iridium (space group Fm-3m), H adatom on the (111) surface, non-reconstructed (332) vicinal, 12.5 Å terraces between close-packed type-B steps with triangular microfacets, H occupying fcc hollows at the step, each binding 2 terrace and 1 step-bottom Ir, H–H spacing 8.1 Å along the step
functional: DFT-PBEsol
remark: not checked against measurements; on a coarse k-mesh; may be a saddle
relative energy ΔE with respect to the preferred site at the step: 0.37 eV

rhodium (space group Fm-3m), C adatom on the (111) surface, unreconstructed vicinal (332) surface, B step (close-packed, triangular microfacet), 12.3 Å terraces, C at the step in an fcc hollow, one per 8.0 Å of step, bonded to 1 Rh at the step foot and 2 Rh of the terrace
functional: DFT-PBEsol
remark: not checked against measurements; on a coarse k-mesh; may be a saddle
relative energy ΔE with respect to the preferred site at the step: 0.82 eV

Ru (space group P63/mmc), adsorbed atomic Br on the (0001) surface, unreconstructed, with the A step (close-packed, with a square microfacet), on the vicinal (01-19) surface with terraces 10.5 Å wide on average, between A and B steps in turn, one Br per 8.1 Å of step, with Br at the step, bonded to 2 Ru of the step's edge and 2 Ru of the step's foot
functional: DFT-PBEsol
remark: not checked against measurements; on a coarse k-mesh; may be a saddle
relative energy ΔE with respect to the preferred site at the step: 0.20 eV

cobalt (space group Fm-3m), Cl adatom on the (111) surface, (1×1) (332) vicinal, B step (close-packed, triangular microfacet), w = 11.3 Å, step-site Cl with 1 + 1 Co neighbours (edge + terrace), Cl spacing along the step 7.3 Å
functional: DFT-PBEsol
remark: not checked against measurements; on a coarse k-mesh; may be a saddle
relative energy ΔE with respect to the preferred site at the step: 0.54 eV